Calculated properties

Task: estimate the RPBE result for isolated Ru(ads) at step B (triangular microfacet) of Ir(111) (remark: functionals disagree on its spin).
Answer: E_step − E_terrace (adatom at the lower step edge) -0.820 eV

Q: What does RPBE give for a single Cu adatom at a close-packed step of Ag(100)?
A: The E_step − E_terrace (adatom at the lower step edge) is -0.193 eV.

Q: What does PBEsol give for a single Rh adatom at a B step (with a triangular microfacet), with Sb in every second site of its edge, of Rh(111) (remark: the adatom is metastable, as it's lower once it enters or rearranges the surface; the added element's arrangement is assumed)?
A: The E_step − E_terrace (adatom at the lower step edge) is -0.910 eV.

Task: estimate the PBEsol result for isolated Ir(ads) at step B (triangular microfacet) of Cu(111) (remark: the adatom is metastable, as it's lower once it enters or rearranges the surface).
Answer: E_step − E_terrace (adatom at the lower step edge) -1.275 eV

Q: What does r2SCAN+rVV10 give for a single Cu adatom at a B step (with a triangular microfacet) of Co(0001)?
A: The E_step − E_terrace (adatom at the lower step edge) is -0.537 eV.

Task: estimate the r2SCAN+rVV10 result for a single Ru adatom at a type-A step edge (square microfacet) of Ru(0001) with every third edge atom replaced by Zn (remark: the adatom is metastable, as it's lower once it enters or rearranges the surface; the slab's magnetism may be an artefact; the added element's arrangement is assumed).
Answer: E_step − E_terrace (adatom at the lower step edge) -1.147 eV

Task: estimate the r2SCAN+rVV10 result for a single W adatom at an A step (with a square microfacet) of Al(111) (remark: the adatom is metastable, as it's lower once it enters or rearranges the surface).
Answer: E_step − E_terrace (adatom at the lower step edge) -1.892 eV

Task: estimate the PBEsol result for Mo/Mo(110), single adatom at a close-packed step with alternating Mo and Mg edge atoms (remark: the adatom is metastable, as it's lower once it enters or rearranges the surface; the added element's arrangement is assumed).
Answer: E_step − E_terrace (adatom at the lower step edge) -0.751 eV

Task: estimate the RPBE result for a single Mo adatom at a close-packed step of W(110).
Answer: E_step − E_terrace (adatom at the lower step edge) -0.342 eV

Task: estimate the RPBE result for an isolated Cu adatom at the A-type step (square microfacet) of Pt(111).
Answer: E_step − E_terrace (adatom at the lower step edge) -0.646 eV

Q: What does RPBE give for one adsorbed Ni atom at an A-type step (square, {100}-like step face) on Ni(111)?
A: The E_step − E_terrace (adatom at the lower step edge) is -0.807 eV.

Task: estimate the PBEsol result for a single Rh adatom at a close-packed step of Ta(110).
Answer: E_step − E_terrace (adatom at the lower step edge) -0.639 eV